Calculated properties

hydroxylated α-cristobalite SiO$_{2}$(101) with 4.9 single silanols per nm², reaction O-Zr(C5H5)(NMe2)2* → O-Zr(C5H5)(NMeCH2)* + HNMe2 (hydrogen transfer between ligands; following O-H* + ZrCp(NMe2)3 → O-Zr(C5H5)(NMe2)2* + HNMe2; the grafted Zr is bonded to one O of the surface), 1.63 nm² surface cell | HSE06-D3(BJ)//r2SCAN+rVV10 (remark: not checked against measurements) | activation barrier 1.48 eV | reverse barrier (from the adsorbed products) 0.88 eV
clean Si(111)-2×2 with adatoms, reaction BCl3(g) → BCl2* + Cl* (dissociative adsorption; BCl2 goes to the Si rest atom and Cl to the Si adatom) at an adatom and the nearest rest atom (bare Si and bare Si), 1.54 nm² supercell | RPBE//r2SCAN+rVV10 (remark: r2SCAN+rVV10 missed its lab check on barriers) | activation barrier (from the adsorbed state) 0.18 eV | transition-state energy (relative to the separated reactants) -0.27 eV | reverse barrier 1.05 eV